Calculated properties

Fe6CoGe (P4/mmm); r2SCAN meta-GGA; shear modulus 71 GPa; Young's modulus of elasticity 187 GPa
GaIn3O6 (Cm); r2SCAN meta-GGA; shear modulus 41 GPa; Young's modulus of elasticity 111 GPa
Ba2LaO6Re (C2/m); r2SCAN meta-GGA; shear modulus 43 GPa; Young's modulus of elasticity 117 GPa
Hf18MgN12S15 (Cm); r2SCAN meta-GGA; shear modulus 62 GPa; Young's modulus of elasticity 158 GPa
Ni7O24Ti9 (P1); r²SCAN+U; shear modulus 89 GPa; Young's modulus of elasticity 233 GPa
Ga12Ir13Si16 (Pm-3m); r2SCAN meta-GGA; shear modulus 76 GPa; Young's modulus of elasticity 200 GPa
Co4IrPd4 (P6_3/mmc); r2SCAN meta-GGA; shear modulus 88 GPa; Young's modulus of elasticity 232 GPa
ScCu4P2 (P42/mnm); r2SCAN meta-GGA; shear modulus 60 GPa; Young's modulus of elasticity 158 GPa
Laves phase Bi2Rb; r²SCAN+rVV10; shear modulus 11 GPa; Young's modulus of elasticity 31 GPa
Th3As4 (R-3m); r²SCAN+rVV10; shear modulus 24 GPa; Young's modulus of elasticity 64 GPa
F6NdPr (P321); r2SCAN meta-GGA; shear modulus 52 GPa; Young's modulus of elasticity 136 GPa
C4H (P-3m1); r²SCAN+rVV10; shear modulus 121 GPa; Young's modulus of elasticity 285 GPa
TaW7 (Im-3m); r2SCAN meta-GGA; shear modulus 144 GPa; Young's modulus of elasticity 375 GPa
Bi3K4O12Sb (R-3); r2SCAN meta-GGA; shear modulus 28 GPa; Young's modulus of elasticity 74 GPa
B4BiHf3In (P3m1); r2SCAN meta-GGA; shear modulus 73 GPa; Young's modulus of elasticity 174 GPa
AsO3Sr2V2 (P2/c); r2SCAN meta-GGA; shear modulus 67 GPa; Young's modulus of elasticity 162 GPa